First-principles data

With DFT-PBEsol, we obtain for the tantalum niobium carbide TaNb2C3 (space group P-6m2) (in the TaNb2N3 lattice) a theoretical band gap of 0.00 eV. Calculations on φ-AgIn2 with DFT-r2SCAN (remark: doubtful: it includes the strain energy of another functional's geometry) yield a formation energy of -0.04 eV/atom. Calculations on the barium iron tantalum oxide Ba2FeTaO6 (space group P4/mmm) (magnetic ordering: ferromagnetic) with DFT-r2SCAN (remark: doubtful: it includes the strain energy of another functional's geometry) yield a formation energy of -2.85 eV/atom. Calculations on Al2PAs (space group R3m) with DFT-r2SCAN yield a mean electron effective mass of 0.32 m_e.